First-principles data

crystal	symmetry	system	functional	remark	density of states N(E) averaged over approximately EF ± 0.4 eV [states/eV per atom]
C7 Ti1 Zr6	C2/m, no. 12	Sc_Zr defect (site 1 of 3), 1 of 18 replaced	r2SCAN	-	0.159
Li2MgIr	P-43m	Ca substituting for Mg (next to 4 Ir, 4 Li and 6 Mg), 1 in 8	HSE06	-	0.262
Ga1 Mn2	Fmmm, no. 69	-	r2SCAN	doubtful: the average over energy may be far from the value at the Fermi level itself, and can even change the other way	0.596
MoPt2-type WPt2	-	Ir_Pt defect, 1 of 18 replaced	LDA	-	0.523